DFT results

HISS+SOC predicts that a thin film exposing the (100) face of Pd2Au6Al (roughly 14 angstroms thick, using the ordered phase's crystallographic axes) (remark: doubtful) has a workfunction of 5.03 eV.

BLYP predicts that a sheet of IrNi3Se8 has a workfunction of 4.97 eV.

BEEF-vdW gives a (11-20) film of YbZnSn (about 9 Å thick) (remark: doubtful) a workfunction of 3.80 eV.

r²SCAN predicts that a (10-10) film of Be2Re (about 11 Å thick) has a workfunction of 4.58 eV.

HSE predicts that the (110) surface of Co4ZnGa3 [P4/mmm] (8.0 Å film) (remark: doubtful) has a workfunction of 4.44 eV.

GGA-PBEsol predicts that the (100) surface of GdFe2B2 [I4/mmm] (5.4 Å film) has a workfunction of 4.02 eV.

r²SCAN predicts that the (100) surface of PtB [I4/mmm] (7.6 Å film) has a workfunction of 5.12 eV.

HSE gives a thin film exposing the (0001) face of Zr2CuZn6 (film thickness ~11 Å, plane indexed on the ordered lattice, Ag replacing the outermost Zn atoms) a workfunction of 4.29 eV.

GGA-PBEsol predicts that the (001) surface plane of Zr3Zn2O [P4132] (3.6 Å slab) has a workfunction of 3.48 eV.

r2SCAN+SOC predicts that the (110) surface plane of Nb4W3Mo4 [C2/m] (8.9 Å slab) has a workfunction of 4.24 eV.

DFT-LDA predicts that the (100) surface plane of Y2RhNiAl [Imm2] (6.2 Å slab) has a workfunction of 3.11 eV.

HSE gives the (001) surface of LuNiAl2 [Cmcm] (10.2 Å film) (remark: doubtful: the k-mesh, or the interpolation on it, may be too coarse) a workfunction of 4.03 eV.

rMS-RPBEl predicts that the (10-10) surface plane of Ag5Se [P-62m] (4.4 Å slab) (remark: doubtful) has a workfunction of 4.04 eV.

GGA-PBEsol predicts that the (110) surface plane of ScZr4Co5 [P4/mmm] (8.9 Å slab) has a workfunction of 3.85 eV.

r2SCAN+SOC predicts that the (100) surface plane of Y2SiS [I41/amd] (11.2 Å slab) has a workfunction of 3.75 eV.

r²SCAN gives Se-site Bi (next to 1 Sn and 2 Ta) in a sheet of TaSnSSe3 (x_Bi = 16.7%) (remark: doubtful) a workfunction of 5.04 eV.

r2SCAN+rVV10 gives the (100) surface plane of RuIrO4 [I41md] (9.5 Å slab) a workfunction of 5.79 eV.

HSE gives the (110) surface plane of HfAuIn [I4/mmm] (4.8 Å slab) a workfunction of 4.22 eV.

HSE predicts that the (010) surface of Sr2Ni2Sn2N [C2/m] (8.3 Å film) has a workfunction of 3.79 eV.

r²SCAN gives the (11-20) surface of Ti2PdN [R-3m] (8.8 Å film) a workfunction of 3.44 eV.

r²SCAN gives the (101) surface plane of Ti5RhCo4 [P4/mmm] (11.5 Å slab) (remark: doubtful) a workfunction of 3.96 eV.

GGA-PBEsol predicts that the (101) surface plane of Ti5WCo4 [P4/mmm] (11.8 Å slab) has a workfunction of 4.20 eV.

HISS+SOC predicts that the (001) surface plane of Ta2RuPt [C2/m] (4.8 Å slab) has a workfunction of 4.88 eV.

GGA-PBEsol predicts that the (010) surface plane of Co2AgCu2Al5 [Cm] (8.0 Å slab) has a workfunction of 4.67 eV.